First-principles data

Bi$_2$OSe$_2$ [Cmc2$_1$, no. 36] by DFT (LDA) -> electron band mass 0.27 mₑ
MgZn$_4$S$_4$Te [R3m, no. 160] by PET-MAD-S 1.6+D3(BJ) (machine-learned potential) -> bulk modulus 66 GPa
Mo6AlGe [Pm-3] by DFT-r2SCAN (remark: without LO-TO splitting) -> highest phonon wavenumber at q = 0 (without LO–TO splitting) 352 1/cm
BaB$_2$HfO$_6$ [R-3c, no. 167] by DFT-PBEsol -> electron band mass 1.11 mₑ
BaSr$_2$NiO$_4$ [C2/c, no. 15] by DFT-PBEsol -> lowest optical phonon frequency at Γ (imaginary shown as negative) 72.19 1/cm
BaVNiP$_2$ [I-4m2, no. 119] by PBEsol+DMFT -> maximum PM-phase persistent d-shell moment 0.814 μ_B, largest instantaneous d-shell magnetic moment 2.014 μ_B, quasiparticle mass renormalization 1.764
HfZr$_2$O$_6$ [P-31m, no. 162] by DFT (LDA) -> hole effective mass (harmonic mean over directions) 1.048 mₑ
SnGe$_4$ [C2/m, no. 12] by DFT-r2SCAN -> formation energy 0.03 eV per atom
calcium chloride [Fm-3m, no. 225] by DFT-r2SCAN -> G$_H$ 14.88 GPa, Young's modulus (Voigt–Reuss–Hill average) 40.06 GPa, relative total energy (Pnnm phase taken as zero) 41.63 meV per atom, Poisson's ratio (Hill) 0.346, longitudinal sound speed in the polycrystalline material 5.082 km/s
PdIn [P6/mmm, no. 191] by HSEsol -> lowest optical phonon frequency at Γ (imaginary shown as negative) 66.38 1/cm
Ge$_2$STe [R3m, no. 160] by DFT-HSE06 -> computed energy gap 0.89 eV
Au$_3$Li [P4/mmm, no. 123], in the unit cell of Au$_3$Zn by DFT-PBEsol (remark: doubtful) -> mean magnitude of the group velocity on the Fermi surface 8.975 10⁵ m/s